Relaxed structures from a DFT study of SiHMe3 adsorbed on bare β-Si3N4(0001)

They can include metastable forms and reference structures, such as a clean host or a free molecule. Learned potentials proposed many of the starting structures, and made any amorphous part.

A slab (C3H28N60Si46), relaxed in r2SCAN+rVV10 with the first 60 atoms held:
137
Lattice="13.1581 0 0 -6.5791 11.3953 0 0 0 28" pbc="T T F"
H 10.907 0.976 5
H 6.859 1.361 5
H 1.971 1.461 5
H 4.328 4.775 5
H 0.28 5.159 5
H 8.55 5.26 5
H -2.251 8.573 5
H 6.859 8.957 5
H 1.971 9.058 5
H 4.546 1.866 5.36
H -0.657 2.727 5.36
H 9.268 3.005 5.359
H -2.033 5.664 5.36
H 5.922 6.525 5.36
H 2.689 6.803 5.359
H 4.546 9.463 5.36
H -0.657 10.323 5.36
H -3.89 10.602 5.359
N 8.772 0 6.197
Si 10.487 0.212 6.197
Si 7.731 1.379 6.197
Si 1.52 2.207 6.197
N -0.203 2.392 6.197
N 4.609 2.426 6.197
N 8.752 2.779 6.197
N 2.193 3.798 6.197
Si 3.908 4.011 6.197
Si 1.152 5.177 6.197
Si 8.099 6.006 6.197
N -1.97 6.225 6.197
N 6.376 6.191 6.197
N 2.173 6.577 6.197
N -4.386 7.597 6.197
Si -2.672 7.809 6.197
Si 7.731 8.975 6.197
Si 1.52 9.804 6.197
N -0.203 9.989 6.197
N 4.609 10.023 6.197
N -4.406 10.375 6.197
N 4.386 0 7.649
N 10.985 1.02 7.649
N 1.97 1.372 7.649
N 6.782 1.406 7.649
Si 5.059 1.591 7.649
Si -1.152 2.42 7.649
Si 9.251 3.586 7.649
N -2.193 3.799 7.649
N 4.406 4.818 7.649
N 0.203 5.205 7.649
N 8.549 5.171 7.649
Si -1.52 5.389 7.649
Si 5.427 6.218 7.649
Si 2.672 7.384 7.649
N 4.386 7.597 7.649
N -2.173 8.617 7.649
N 1.97 8.969 7.649
N 6.782 9.003 7.649
Si 5.059 9.188 7.649
Si -1.152 10.017 7.649
Si -3.908 11.183 7.649
N 8.771 -0.001 9.117
Si 10.502 0.188 9.072
Si 7.747 1.406 9.072
Si 1.486 2.201 9.093
N -0.235 2.358 9.114
N 4.658 2.416 9.116
N 8.735 2.823 9.114
N 2.196 3.795 9.114
Si 3.921 3.981 9.07
Si 1.17 5.197 9.07
Si 8.065 6.004 9.073
N -1.927 6.214 9.115
N 6.344 6.157 9.116
N 2.158 6.62 9.113
N -4.385 7.594 9.121
Si -2.654 7.779 9.071
Si 7.749 8.999 9.068
Si 1.489 9.805 9.072
N -0.234 9.951 9.116
N 4.655 10.015 9.116
N -4.414 10.41 9.11
N 10.891 1.038 10.54
N 6.819 1.325 10.549
N 4.322 4.824 10.544
N 0.235 5.121 10.537
N 8.598 5.235 10.545
N -2.254 8.618 10.548
N 6.818 8.921 10.542
N 2.023 9.041 10.548
N 2.012 1.426 10.552
Si 5.083 1.579 10.639
Si -1.157 2.41 10.649
Si 9.256 3.61 10.635
N -2.192 3.796 10.591
Si -1.491 5.369 10.634
Si 5.399 6.202 10.638
Si 2.665 7.407 10.638
N 4.383 7.598 10.597
Si 5.082 9.175 10.637
Si -1.173 9.998 10.637
Si -3.906 11.212 10.622
N -2.188 11.392 10.597
Si 7.964 1.469 11.788
Si 3.846 3.766 11.781
Si 1.384 5.243 11.776
Si 7.906 6.144 11.793
Si -2.703 7.554 11.788
Si -5.191 9.041 11.774
Si 1.33 9.959 11.792
Si 3.878 11.376 11.785
Si 1.36 2.239 11.927
N -0.25 2.327 12.044
N 4.646 2.4 12.044
N 8.761 2.831 12.045
N -1.928 6.18 12.045
N 6.327 6.178 12.044
N 2.166 6.618 12.034
N -0.25 9.974 12.048
N 4.662 10.003 12.044
N -4.371 10.392 12.029
N 2.183 3.791 12.245
N 8.777 0.001 12.26
N 8.776 7.581 12.263
H 2.042 1.338 13.063
H 6.495 11.2 13.952
H -2.633 10.965 14.147
Si 1.987 0.959 14.601
H 4.424 1.199 14.625
C 3.725 0.388 14.833
H -5.548 10.088 14.761
C -5.945 11.104 14.771
H 0.602 2.945 15.044
H 2.323 3.336 15.22
C 1.564 2.575 15.405
H -6.482 11.261 15.709
H 3.872 0.043 15.861
H 1.484 2.429 16.486

A slab (C3H28N60Si46), relaxed in r2SCAN+rVV10 with the first 60 atoms held:
137
Lattice="13.1581 0 0 -6.5791 11.3953 0 0 0 28" pbc="T T F"
H 10.907 0.976 5
H 6.859 1.361 5
H 1.971 1.461 5
H 4.328 4.775 5
H 0.28 5.159 5
H 8.55 5.26 5
H -2.251 8.573 5
H 6.859 8.957 5
H 1.971 9.058 5
H 4.546 1.866 5.36
H -0.657 2.727 5.36
H 9.268 3.005 5.359
H -2.033 5.664 5.36
H 5.922 6.525 5.36
H 2.689 6.803 5.359
H 4.546 9.463 5.36
H -0.657 10.323 5.36
H -3.89 10.602 5.359
N 8.772 0 6.197
Si 10.487 0.212 6.197
Si 7.731 1.379 6.197
Si 1.52 2.207 6.197
N -0.203 2.392 6.197
N 4.609 2.426 6.197
N 8.752 2.779 6.197
N 2.193 3.798 6.197
Si 3.908 4.011 6.197
Si 1.152 5.177 6.197
Si 8.099 6.006 6.197
N -1.97 6.225 6.197
N 6.376 6.191 6.197
N 2.173 6.577 6.197
N -4.386 7.597 6.197
Si -2.672 7.809 6.197
Si 7.731 8.975 6.197
Si 1.52 9.804 6.197
N -0.203 9.989 6.197
N 4.609 10.023 6.197
N -4.406 10.375 6.197
N 4.386 0 7.649
N 10.985 1.02 7.649
N 1.97 1.372 7.649
N 6.782 1.406 7.649
Si 5.059 1.591 7.649
Si -1.152 2.42 7.649
Si 9.251 3.586 7.649
N -2.193 3.799 7.649
N 4.406 4.818 7.649
N 0.203 5.205 7.649
N 8.549 5.171 7.649
Si -1.52 5.389 7.649
Si 5.427 6.218 7.649
Si 2.672 7.384 7.649
N 4.386 7.597 7.649
N -2.173 8.617 7.649
N 1.97 8.969 7.649
N 6.782 9.003 7.649
Si 5.059 9.188 7.649
Si -1.152 10.017 7.649
Si -3.908 11.183 7.649
N 8.771 0 9.117
Si 10.502 0.188 9.072
Si 7.747 1.406 9.072
Si 1.486 2.201 9.093
N -0.235 2.358 9.114
N 4.658 2.416 9.116
N 8.736 2.823 9.114
N 2.196 3.795 9.114
Si 3.921 3.981 9.071
Si 1.17 5.197 9.07
Si 8.065 6.004 9.073
N -1.926 6.214 9.115
N 6.344 6.157 9.116
N 2.158 6.62 9.113
N -4.385 7.594 9.121
Si -2.654 7.779 9.071
Si 7.749 8.999 9.067
Si 1.489 9.805 9.072
N -0.234 9.951 9.116
N 4.655 10.015 9.116
N -4.414 10.41 9.11
N 10.892 1.038 10.54
N 6.819 1.325 10.549
N 4.322 4.825 10.544
N 0.236 5.121 10.537
N 8.598 5.236 10.545
N -2.254 8.619 10.548
N 6.818 8.92 10.541
N 2.023 9.041 10.548
N 2.013 1.427 10.551
Si 5.083 1.579 10.639
Si -1.156 2.41 10.649
Si 9.257 3.611 10.635
N -2.192 3.796 10.591
Si -1.491 5.369 10.634
Si 5.399 6.202 10.638
Si 2.665 7.407 10.638
N 4.383 7.598 10.597
Si 5.082 9.175 10.637
Si -1.173 9.998 10.637
Si -3.906 11.213 10.622
N -2.188 11.392 10.597
Si 7.964 1.469 11.788
Si 3.847 3.766 11.782
Si 1.385 5.244 11.776
Si 7.906 6.145 11.793
Si -2.703 7.554 11.788
Si -5.191 9.042 11.774
Si 1.33 9.959 11.792
Si 3.878 11.376 11.785
Si 1.362 2.24 11.925
N -0.249 2.326 12.044
N 4.647 2.4 12.044
N 8.761 2.832 12.045
N -1.929 6.181 12.046
N 6.327 6.179 12.044
N 2.166 6.619 12.035
N -0.25 9.974 12.048
N 4.662 10.003 12.044
N -4.373 10.394 12.029
N 2.184 3.793 12.245
N 8.777 0.001 12.261
N 8.776 7.582 12.263
H 2.056 1.347 13.06
H 6.486 11.26 13.941
H -2.67 10.891 14.161
Si 2.003 0.965 14.597
H 4.444 1.128 14.561
C 3.727 0.347 14.818
H -5.6 10.123 14.768
C -5.966 11.15 14.767
H 0.675 2.985 15.066
H 2.408 3.333 15.204
C 1.635 2.591 15.406
H -6.507 11.33 15.699
H 3.886 0.042 15.856
H 1.575 2.45 16.489

A slab (C3H28N60Si46), relaxed in r2SCAN+rVV10 with the first 60 atoms held:
137
Lattice="13.1581 0 0 -6.5791 11.3953 0 0 0 28" pbc="T T F"
H 10.907 0.976 5
H 6.859 1.361 5
H 1.971 1.461 5
H 4.328 4.775 5
H 0.28 5.159 5
H 8.55 5.26 5
H -2.251 8.573 5
H 6.859 8.957 5
H 1.971 9.058 5
H 4.546 1.866 5.36
H -0.657 2.727 5.36
H 9.268 3.005 5.359
H -2.033 5.664 5.36
H 5.922 6.525 5.36
H 2.689 6.803 5.359
H 4.546 9.463 5.36
H -0.657 10.323 5.36
H -3.89 10.602 5.359
N 8.772 0 6.197
Si 10.487 0.212 6.197
Si 7.731 1.379 6.197
Si 1.52 2.207 6.197
N -0.203 2.392 6.197
N 4.609 2.426 6.197
N 8.752 2.779 6.197
N 2.193 3.798 6.197
Si 3.908 4.011 6.197
Si 1.152 5.177 6.197
Si 8.099 6.006 6.197
N -1.97 6.225 6.197
N 6.376 6.191 6.197
N 2.173 6.577 6.197
N -4.386 7.597 6.197
Si -2.672 7.809 6.197
Si 7.731 8.975 6.197
Si 1.52 9.804 6.197
N -0.203 9.989 6.197
N 4.609 10.023 6.197
N -4.406 10.375 6.197
N 4.386 0 7.649
N 10.985 1.02 7.649
N 1.97 1.372 7.649
N 6.782 1.406 7.649
Si 5.059 1.591 7.649
Si -1.152 2.42 7.649
Si 9.251 3.586 7.649
N -2.193 3.799 7.649
N 4.406 4.818 7.649
N 0.203 5.205 7.649
N 8.549 5.171 7.649
Si -1.52 5.389 7.649
Si 5.427 6.218 7.649
Si 2.672 7.384 7.649
N 4.386 7.597 7.649
N -2.173 8.617 7.649
N 1.97 8.969 7.649
N 6.782 9.003 7.649
Si 5.059 9.188 7.649
Si -1.152 10.017 7.649
Si -3.908 11.183 7.649
N 8.771 0.001 9.117
Si 10.503 0.189 9.074
Si 7.747 1.406 9.072
Si 1.486 2.202 9.093
N -0.235 2.359 9.114
N 4.658 2.415 9.117
N 8.736 2.823 9.114
N 2.197 3.795 9.113
Si 3.921 3.981 9.071
Si 1.17 5.197 9.069
Si 8.066 6.004 9.073
N -1.926 6.214 9.115
N 6.344 6.156 9.116
N 2.158 6.62 9.113
N -4.384 7.594 9.12
Si -2.654 7.779 9.071
Si 7.749 8.999 9.066
Si 1.489 9.805 9.072
N -0.234 9.952 9.116
N 4.655 10.014 9.116
N -4.415 10.41 9.11
N 10.896 1.037 10.543
N 6.819 1.326 10.55
N 4.325 4.822 10.544
N 0.236 5.123 10.536
N 8.599 5.235 10.545
N -2.254 8.62 10.549
N 6.816 8.914 10.538
N 2.023 9.041 10.547
N 2.014 1.428 10.551
Si 5.082 1.578 10.64
Si -1.154 2.411 10.649
Si 9.257 3.61 10.635
N -2.191 3.796 10.59
Si -1.49 5.369 10.634
Si 5.4 6.201 10.637
Si 2.665 7.407 10.638
N 4.383 7.596 10.596
Si 5.082 9.173 10.636
Si -1.173 9.999 10.638
Si -3.91 11.213 10.623
N -2.191 11.391 10.601
Si 7.967 1.468 11.788
Si 3.849 3.766 11.783
Si 1.386 5.246 11.774
Si 7.907 6.144 11.793
Si -2.703 7.554 11.788
Si -5.195 9.039 11.771
Si 1.334 9.96 11.791
Si 3.886 11.374 11.789
Si 1.365 2.243 11.925
N -0.245 2.335 12.044
N 4.644 2.397 12.048
N 8.762 2.831 12.045
N -1.929 6.18 12.046
N 6.328 6.178 12.044
N 2.165 6.622 12.035
N -0.247 9.979 12.048
N 4.663 9.997 12.044
N -4.388 10.397 12.028
N 2.186 3.796 12.241
N 8.782 0.001 12.261
N 8.776 7.582 12.262
H 2.072 1.362 13.066
H 4.37 0.279 13.99
H 6.88 10.75 14.292
H -3.169 10.297 14.53
Si 2.12 0.999 14.607
H -0.321 0.958 14.693
C -2.945 11.344 14.727
C 0.467 0.234 14.915
H 3.242 3.138 15.122
H 1.48 3.325 15.169
C 2.307 2.657 15.413
H 4.072 0.051 15.724
H -6.197 11.335 15.964
H 2.323 2.524 16.499

A slab (C3H28N60Si46), relaxed in r2SCAN+rVV10 with the first 60 atoms held:
137
Lattice="13.1581 0 0 -6.5791 11.3953 0 0 0 28" pbc="T T F"
H 10.907 0.976 5
H 6.859 1.361 5
H 1.971 1.461 5
H 4.328 4.775 5
H 0.28 5.159 5
H 8.55 5.26 5
H -2.251 8.573 5
H 6.859 8.957 5
H 1.971 9.058 5
H 4.546 1.866 5.36
H -0.657 2.727 5.36
H 9.268 3.005 5.359
H -2.033 5.664 5.36
H 5.922 6.525 5.36
H 2.689 6.803 5.359
H 4.546 9.463 5.36
H -0.657 10.323 5.36
H -3.89 10.602 5.359
N 8.772 0 6.197
Si 10.487 0.212 6.197
Si 7.731 1.379 6.197
Si 1.52 2.207 6.197
N -0.203 2.392 6.197
N 4.609 2.426 6.197
N 8.752 2.779 6.197
N 2.193 3.798 6.197
Si 3.908 4.011 6.197
Si 1.152 5.177 6.197
Si 8.099 6.006 6.197
N -1.97 6.225 6.197
N 6.376 6.191 6.197
N 2.173 6.577 6.197
N -4.386 7.597 6.197
Si -2.672 7.809 6.197
Si 7.731 8.975 6.197
Si 1.52 9.804 6.197
N -0.203 9.989 6.197
N 4.609 10.023 6.197
N -4.406 10.375 6.197
N 4.386 0 7.649
N 10.985 1.02 7.649
N 1.97 1.372 7.649
N 6.782 1.406 7.649
Si 5.059 1.591 7.649
Si -1.152 2.42 7.649
Si 9.251 3.586 7.649
N -2.193 3.799 7.649
N 4.406 4.818 7.649
N 0.203 5.205 7.649
N 8.549 5.171 7.649
Si -1.52 5.389 7.649
Si 5.427 6.218 7.649
Si 2.672 7.384 7.649
N 4.386 7.597 7.649
N -2.173 8.617 7.649
N 1.97 8.969 7.649
N 6.782 9.003 7.649
Si 5.059 9.188 7.649
Si -1.152 10.017 7.649
Si -3.908 11.183 7.649
Si 10.506 0.182 9.072
Si 7.748 1.4 9.065
Si 1.49 2.21 9.071
N -0.234 2.356 9.115
N 4.653 2.418 9.114
N 8.743 2.812 9.107
N 2.191 3.801 9.118
Si 3.924 3.989 9.075
Si 1.166 5.205 9.072
Si 8.066 5.991 9.112
N -1.923 6.213 9.117
N 6.346 6.155 9.113
N 2.156 6.62 9.113
N -4.382 7.588 9.119
Si -2.661 7.779 9.066
Si 7.749 8.991 9.069
Si 1.488 9.803 9.072
N -0.233 9.958 9.114
N 4.651 10.012 9.113
N -4.421 10.415 9.111
N 2.196 11.394 9.123
N 6.81 1.31 10.533
N 2.026 1.446 10.543
N 4.317 4.839 10.54
N -2.248 8.624 10.534
N 6.812 8.924 10.531
N 2.018 9.029 10.541
N 4.38 -0.001 10.595
N 10.91 1.018 10.551
Si 5.077 1.576 10.633
Si -1.17 2.4 10.636
Si 9.246 3.608 10.618
N -2.19 3.793 10.608
N 0.237 5.13 10.552
N 8.584 5.217 10.585
Si -1.499 5.377 10.634
Si 5.429 6.214 10.649
Si 2.68 7.407 10.632
N 4.387 7.596 10.584
Si 5.088 9.167 10.632
Si -1.177 10.004 10.633
Si -3.917 11.205 10.636
Si 7.957 1.413 11.766
Si 1.345 2.365 11.788
Si 3.895 3.785 11.791
Si 1.394 5.268 11.785
Si -2.743 7.586 11.771
Si -5.2 9.051 11.77
Si 1.326 9.925 11.795
Si 3.876 11.348 11.789
N -0.237 2.389 12.042
N 4.661 2.401 12.041
N 8.792 2.753 12.007
Si 7.943 6.016 11.995
N 6.329 6.136 12.042
N -1.955 6.204 12.041
N 2.181 6.635 12.045
N -0.254 9.971 12.043
N 4.652 9.975 12.046
N -4.423 10.429 12.033
N 8.762 7.609 12.231
N 2.209 3.803 12.26
N 2.196 11.36 12.264
H 9.646 5.362 13.113
H 8.16 4.219 13.452
C 8.695 5.147 13.666
H 11.329 3.139 13.818
H 8.188 5.946 14.21
H 10.018 2.174 14.504
C 10.71 2.992 14.707
H -1.583 6.173 14.79
Si 9.794 4.528 15.17
H 11.363 2.696 15.533
C -2.259 5.951 15.619
H -2.829 6.854 15.846
H 8.79 4.272 16.233
H -1.658 5.706 16.497

A slab (C3H28N60Si46), relaxed in r2SCAN+rVV10 with the first 60 atoms held:
137
Lattice="13.1581 0 0 -6.5791 11.3953 0 0 0 28" pbc="T T F"
H 10.907 0.976 5
H 6.859 1.361 5
H 1.971 1.461 5
H 4.328 4.775 5
H 0.28 5.159 5
H 8.55 5.26 5
H -2.251 8.573 5
H 6.859 8.957 5
H 1.971 9.058 5
H 4.546 1.866 5.36
H -0.657 2.727 5.36
H 9.268 3.005 5.359
H -2.033 5.664 5.36
H 5.922 6.525 5.36
H 2.689 6.803 5.359
H 4.546 9.463 5.36
H -0.657 10.323 5.36
H -3.89 10.602 5.359
N 8.772 0 6.197
Si 10.487 0.212 6.197
Si 7.731 1.379 6.197
Si 1.52 2.207 6.197
N -0.203 2.392 6.197
N 4.609 2.426 6.197
N 8.752 2.779 6.197
N 2.193 3.798 6.197
Si 3.908 4.011 6.197
Si 1.152 5.177 6.197
Si 8.099 6.006 6.197
N -1.97 6.225 6.197
N 6.376 6.191 6.197
N 2.173 6.577 6.197
N -4.386 7.597 6.197
Si -2.672 7.809 6.197
Si 7.731 8.975 6.197
Si 1.52 9.804 6.197
N -0.203 9.989 6.197
N 4.609 10.023 6.197
N -4.406 10.375 6.197
N 4.386 0 7.649
N 10.985 1.02 7.649
N 1.97 1.372 7.649
N 6.782 1.406 7.649
Si 5.059 1.591 7.649
Si -1.152 2.42 7.649
Si 9.251 3.586 7.649
N -2.193 3.799 7.649
N 4.406 4.818 7.649
N 0.203 5.205 7.649
N 8.549 5.171 7.649
Si -1.52 5.389 7.649
Si 5.427 6.218 7.649
Si 2.672 7.384 7.649
N 4.386 7.597 7.649
N -2.173 8.617 7.649
N 1.97 8.969 7.649
N 6.782 9.003 7.649
Si 5.059 9.188 7.649
Si -1.152 10.017 7.649
Si -3.908 11.183 7.649
Si 10.501 0.188 9.068
Si 7.752 1.391 9.066
Si 1.484 2.206 9.072
N -0.235 2.36 9.114
N 4.648 2.412 9.115
N 8.731 2.818 9.111
N 2.192 3.795 9.122
Si 3.92 3.984 9.071
Si 1.162 5.201 9.071
Si 8.069 6.011 9.069
N -1.926 6.216 9.112
N 6.344 6.157 9.113
N 2.162 6.611 9.106
N -4.385 7.6 9.111
Si -2.654 7.78 9.082
Si 7.75 8.998 9.068
Si 1.508 9.789 9.119
N -0.221 9.967 9.125
N 4.649 10.014 9.11
N -4.414 10.417 9.114
N 2.2 11.386 9.114
N 10.889 1.049 10.529
N 6.81 1.295 10.536
N 2.02 1.429 10.542
N 4.327 4.818 10.543
N 0.222 5.107 10.534
N 8.6 5.245 10.537
N -2.248 8.637 10.532
N 6.815 8.926 10.535
Si 5.091 1.587 10.63
Si -1.187 2.419 10.631
Si 9.241 3.619 10.634
N 10.955 3.81 10.599
Si -1.516 5.398 10.65
Si 5.404 6.205 10.638
Si 2.67 7.397 10.626
N 4.386 7.602 10.596
N 1.965 9 10.594
Si 5.083 9.184 10.629
Si -1.179 10.001 10.582
Si -3.915 11.199 10.636
N -2.186 11.393 10.637
Si 7.983 1.454 11.752
Si 1.317 2.331 11.791
Si 3.864 3.768 11.788
Si 1.364 5.215 11.774
Si 7.908 6.168 11.776
Si -5.209 9.049 11.784
Si 3.848 11.388 11.77
Si -2.658 7.668 11.901
N -0.261 2.371 12.039
N 4.652 2.395 12.042
N 8.729 2.841 12.031
N 6.328 6.163 12.04
N -1.89 6.254 12.034
N 2.232 6.532 12.005
N 4.68 10.04 12.014
N -4.409 10.417 12.042
Si 1.509 9.723 12.109
N -0.238 9.855 12.081
N 8.758 0.005 12.207
N 8.758 7.594 12.239
N 2.188 3.759 12.263
H -2.404 8.782 13.048
H 4.371 0.481 13.488
H 3.244 8.866 13.52
Si -1.149 9.644 13.529
C 2.167 8.97 13.659
H 1.766 7.995 13.904
C -1.917 11.151 14.249
H -0.349 7.469 14.387
H 2.011 9.676 14.48
C -0.646 8.422 14.824
H 5.398 0.229 14.909
H -2.788 10.888 14.851
H -1.545 8.252 15.425
H 0.138 8.778 15.489
